Calculated properties

compound  space group  system  method  remark  result
Ge4Se3S  P-1  Mo on Ge's site, an ordered alloy, on the 2i site with 1 S + 2 Se neighbours at a mean 2.53 Å  r²SCAN+rVV10 with HSE06 band edges  less sure for a partly filled d or f shell  (+/0) charge transition level above the VBM 0.68 eV; (+/0) charge transition level below the CBM 0.77 eV; (0/−) charge transition level above the VBM 0.92 eV; (0/−) charge transition level below the CBM 0.53 eV
dissociation of adsorbed SiH₃CH₃ into SiH₂CH₃* and H* on Si-terminated CoSi₂(111) bearing 0.7 ⁱPr-DAD per nm²  -  1.49 nm² cell, iPr-dad: 1,4-diisopropyl-1,4-diazabutadiene  RPBE//rev-vdW-DF2  not checked against measurements  reaction energy with each species adsorbed separately -0.64 eV
pristine palladium (111) substrate  -  Cl atom (in Cl3Si; bonded to Si, and to Pd of the surface) of reacted SiHCl3 (split into Cl3Si (on Pd) and H (on Pd)), coverage 0.95 per nm²  r²SCAN+rVV10  other products may be lower  Cl–Si bond length 2.23 angstrom; distance from adsorbate Cl to the bonded surface Pd atom 2.52 angstrom; height h above the top non-H atom of the adsorbate-free slab 2.5 angstrom
zirconium silicate  I4₁/amd  lanthanum-fluorine pair (La_Zr–F_O), charge 0, atom: O with 1 Si at 1.60 Å, 1 Zr at 2.17 Å and 1 La at 2.31 Å, 2.3 Å from the defect  r²SCAN ΔSCF  such values missed their lab check  O 1s XPS chemical shift relative to the defect-free host -0.38 eV; O 1s initial-state CLS vs. defect-free bulk -0.47 eV; final-state contribution to the O 1s core-level shift relative to the perfect crystal 0.09 eV
gallium phosphide  -  antisite gallium on the phosphorus sublattice (Ga_P), charge 0, spin 1, about C3v symmetry, nucleus: Ga with 4 P at 2.36 to 2.37 Å, 5.96 Å from the atom with the most spin, mean of 6 alike  HSE06 hybrid DFT  the ground state is unsure  spin-up minus spin-down electron count in the atom's Voronoi cell 0.017 electrons; local s-channel spin population (PAW-sphere projection) 0.003 electrons; p-orbital spin population in the atom's PAW sphere 0.012 electrons; integrated d spin density inside the atomic PAW sphere 0.004 electrons
As vacancy with added NH near the interface of Al2O3 on As-terminated In0.5Ga0.5As(001)  -  1.1 Å into the In0.5Ga0.5As from interface 1, the upper As-terminated (001) face of In0.5Ga0.5As against Al2O3  TASK  one site in one model; shallow levels aren't counted  thermodynamically stable charge state for all Fermi levels in the In₀.₅Ga₀.₅As gap 1 e
first intermediate in the aqueous cleavage of the Ti-O bond of Ti(OH)3-OTi(OH)3 (a cluster model of TiO2) by two HF  -  3 further explicit waters, etchant at 1 mol/L, its parts already together, a path on which the metal first binds the new group; at this point: with the bond whole and a new group other than water on the metal  B3LYP-D4/C-PCM  -  Ti-F bond length (entering group) 1.866 angstrom; bond angle between the newly attached and departing groups 143 deg
amorphous multicomponent oxide with In, Ga and Zn cations in a mole ratio of 5:1:6  -  O atom (bonded to 1 In and 3 Zn; 3.33 Å from the defect) at interstitial H (charge -1; as a hydroxyl; nearest metals Zn at 2.5 Å, Zn at 2.6 Å, Ga at 2.6 Å, Zn at 2.7 Å and Zn at 3.0 Å)  HSE06 on r²SCAN geometries  such values missed their lab check; a learned potential made the glass; it may ionize in a larger cell; metals trap two of the electrons, and in HSE06 such forms are almost never as stable as charge +1; includes a lasting rearrangement of the glass  nuclear quadrupole coupling constant C_Q of ¹⁷O -1.69 MHz
Mn on the Mo site at the coincidence interface between tetragonal MoSi₂(110) and Ta-terminated TaN(0001) in the WC structure  -  most stable site, one solute atom per 0.71 nm², matched at 4:9 surface cells, rotated by 0.1°, TaN strained by 2.8% and 2.5%  r2SCAN meta-GGA  an idealized interface, with no sites tried inside the TaN  nearest Si neighbour distance from the Mn solute 2.37 angstrom; nearest Ta neighbour distance from the Mn solute 2.57 angstrom; nearest Mo neighbour distance from the Mn solute 3.02 angstrom; Bader charge of the manganese solute -0.01 e; atomic magnetic moment of the Mn solute, Hirshfeld partitioning 1.82 μB; volume of the Voronoi polyhedron around the Mn solute 12.9 Å3
Si(110), with one H on each top Si atom, then modified (added HF: 1.6 per nm²)  -  recoil ejection of SiHF2 from the surface, kick along the outward normal to the group SiHF2 as a whole, which has 1 Si-Si bond to the surface and whose Si lies 0.91 Å below the highest atom, 1.25 nm² cell at 0 K  r²SCAN molecular dynamics  not checked against measurements  estimated final outward KE of escaped SiHF₂ following a recoil of 4.869 eV 0.04 eV; estimated final outward KE of escaped SiHF₂ following a recoil of 5.595 eV 1.25 eV
amorphous multicomponent oxide with In, Ga and Zn cations in a mole ratio of 2:1:3  -  O atom (bonded to 2 Ga and 1 Zn at 1.86 to 1.95 Å), defect-free, quenched sample 7  r²SCAN with semicore states  such values missed their lab check; a learned potential made the glass  nuclear quadrupole coupling constant C_Q of ¹⁷O 3.66 MHz
amorphous Ga-Zn oxide (Ga:Zn = 1:1)  -  Ga atom (neighbours O at 1.82, 1.84, 1.85 and 1.86 Å; nearest metal Ga at 2.80 Å; 2.42 Å from the defect) at interstitial H (charge +1; as a hydroxyl; nearest metals Ga at 2.4 Å, Zn at 2.6 Å, Ga at 2.7 Å, Zn at 2.9 Å and Ga at 3.1 Å)  HSE06 on r²SCAN geometries  such values missed their lab check; a learned potential made the glass  ⁷¹Ga quadrupole coupling constant (C_Q) -10.2 MHz; asymmetry ηQ of the quadrupole coupling tensor 0.42
purple plague  Fm-3m  La in solid solution, rich limits set by the pure elements or spontaneous vacancies, ignoring other compounds  r2SCAN meta-GGA  this method missed its lab check; this route is in doubt  activation energy for Al-vacancy-mediated diffusion at equilibrium under Au-rich conditions, referenced to the most stable site 0.77 eV; activation energy for Al-vacancy-mediated diffusion at equilibrium under Al-rich conditions, referenced to the most stable site 1.49 eV
an extra Nb atom in amorphous Si3N4  -  charge +1, Fermi level at mid-gap, mean over cells' lowest sites  HSE06 on r²SCAN geometries  not checked against measurements; a learned potential made the glass; the guest binds to a flaw of the glass in some cells  solution energy relative to an isolated Nb atom -5.20 eV
bare Cu(111)  -  C atom (bonded to H, 2 C and Sc; one of 10 alike) of intact adsorbed ScCp3, coverage 1.14 per nm²  r²SCAN ΔSCF on r²SCAN+rVV10 geometries  not checked against measurements; partly dissociated, with a bond stretched by over 18%  initial-state part of the C 1s shift (relative to C bonded to H, 2 C and Sc in gaseous ScCp3, after adding the adsorbate-free surface's work function) 1.70 eV
InAlP₂ (P-4m2) doped with silicon to 6.8×10²⁰ cm⁻³ (6.25% of the aluminum sites)  -  ordered alloy, periodic array of neutral dopants, at the undoped r2SCAN lattice, no spin-orbit coupling  LAK on r²SCAN geometries  not checked against measurements  number of conduction-band electrons per donor 1